r²SCAN gives N diffusion along the Σ11 (113)[1-10] symmetric tilt grain boundary in bcc Mo (remark: this method missed its lab check) an energy of substitutional N relative to the lowest-energy N configuration there of 1.16 eV and a ΔE(N_i) relative to the most stable N state there of 0.00 eV.
RPBE gives intergranular diffusion of N along the Σ9 (114)[1-10] symmetric tilt boundary in fcc Rh (remark: the same calculation in r2SCAN missed its lab check) an energy of substitutional N relative to the lowest-energy N configuration there of 1.36 eV and a ΔE(N_i) relative to the most stable N state there of 0.00 eV.